First-principles data

EAM (force field) run on Ni3Ag in Cmmm finished: bulk elastic modulus = 123 GPa
LDA run on rhombohedral La-Ag-Pb-Ga compound La2Ag4PbGa in R-3m, +5.4% shear deformation between [1-100] and [0001] finished: average nearest-neighbor distance ⟨d_NN⟩ = 2.903 angstrom, shortest Pb–neighbor distance in the first coordination shell = 3.103 angstrom, longest Pb bond length in the first coordination shell = 3.496 angstrom
r2SCAN run on LaYAl2O6 in P4/mmm, at 1.5 GPa finished: atomic volume = 10.3 Å3/atom
RPBE run on cubic Hf3N4 finished: electron band mass = 0.37 m_e
MS2 run on monoclinic Na-In compound NaIn in C2/m (remark: doubtful: it includes the strain energy of another functional's geometry) finished: heat of formation = -0.07 eV/atom
PBE run on cubic NaTaO3 in Pm-3m finished: calculated band gap = 2.27 eV; vs experiment: NaTaO3 (phase not stated): band gap 4.0 eV (powder, NiO-loaded photocatalyst)
rev-vdW-DF2 run on SeMoO6 in Amm2 finished: density of states N(E) averaged over approximately E_F ± 0.2 eV = 0.252 states/eV per atom
PBEsol+D3(BJ) run on cubic CaSO4 in F-43m, [111] axis strained by +2%, remaining dimensions unchanged finished: electron band mass = 0.52 m_e